Calculated properties

Crystal  Symmetry  System  Theory  ΔE_ads of undissociated NH3 (relaxed and computed with an ML potential) [eV]
L12 lanthanum tristannide  -  (110)-oriented surface  PET-MAD  -0.78
cobalt scandium sulfide (CoSc5S4)  I4/m, no. 87  (001)-oriented surface  PET-MAD  -0.91
TbZr2Te4  C2/m  (001) surface  PET-MAD  -1.31